Calculated properties

CGe4Si (P3m1, trigonal)
functional: DFT-LDA
average DOS within approximately ±0.2 eV of the Fermi level: 0.089 states/eV per atom

TiZr2In (P4/mmm, tetragonal)
functional: TPSS
average DOS within approximately ±0.2 eV of the Fermi level: 0.964 states/eV per atom
⟨v_F⟩: 2.848 10⁵ m/s

alpha-Ta2C (P-3m1, trigonal), applied [11-20]–[1-100] shear of +2.4%
functional: r2SCAN meta-GGA
average DOS within approximately ±0.2 eV of the Fermi level: 0.232 states/eV per atom
elastic strain energy: 4.119 meV per atom
σ_shear: 3.925 GPa

Cu2RhSc (I4/mmm, tetragonal)
functional: r2SCAN meta-GGA
average DOS within approximately ±0.2 eV of the Fermi level: 0.290 states/eV per atom
⟨v_F⟩: 4.867 10⁵ m/s
orientationally averaged unscreened plasma frequency: 3.981 eV
basal-plane Drude plasma energy ħω_p: 3.679 eV
c-axis Drude plasma frequency: 4.526 eV
mean ρ_0 × λ over crystal directions: 19.01 10⁻¹⁶ Ω m²

AuTa2 (I4/mcm, tetragonal), at the lattice parameters of Zr2Au
functional: r2SCAN+SOC
average DOS within approximately ±0.2 eV of the Fermi level: 0.979 states/eV per atom

MgCd3 (I4/mmm)
functional: r2SCAN+D3(BJ)
average DOS within approximately ±0.2 eV of the Fermi level: 0.344 states/eV per atom

A15 V3Si (Pm-3n), +0.8% uniaxial strain along [111]
functional: HSE06 hybrid DFT
average DOS within approximately ±0.2 eV of the Fermi level: 1.065 states/eV per atom
elastic strain energy: 0.649 meV per atom
uniaxial stress σ (positive in tension): 1.587 GPa

AlGa2Pt2 (P-3m1, trigonal), at the lattice parameters of Ni2Ga2Al
functional: DFT-LDA
average DOS within approximately ±0.2 eV of the Fermi level: 0.153 states/eV per atom

CdSe (Fm-3m)
functional: DFT (PBEsol)
average DOS within approximately ±0.2 eV of the Fermi level: 0.312 states/eV per atom
⟨v_F⟩: 4.184 10⁵ m/s
orientationally averaged unscreened plasma frequency: 2.123 eV
mean ρ_0 × λ over crystal directions: 38.01 10⁻¹⁶ Ω m²

Ca2Pd3Cu (R-3m)
functional: HSE06 hybrid DFT
average DOS within approximately ±0.2 eV of the Fermi level: 0.302 states/eV per atom

Zn4AgAu3 (R-3m, rhombohedral), at 10 GPa
functional: DFT-LDA
average DOS within approximately ±0.2 eV of the Fermi level: 0.231 states/eV per atom

Si2Se (Cmcm), at 2 GPa
functional: optB86b-vdW
average DOS within approximately ±0.2 eV of the Fermi level: 0.040 states/eV per atom